compound, symmetry, case, functional, remark, A_iso(¹³⁹La) [MHz], anisotropic HF constant b of ¹³⁹La (defined by A∥ = a + 2b) [MHz]
hexagonal La2O3, No. 164, "Y_{La}, charge +1, spin 1/2, about C1 symmetry, nucleus: La with 7 O at 2.32 to 2.80 Å, 2.8 Å from the atom with the most spin", DD-PBE0 on HSE06 geometries, the isotropic part lacks core polarization, -18.3, 0.78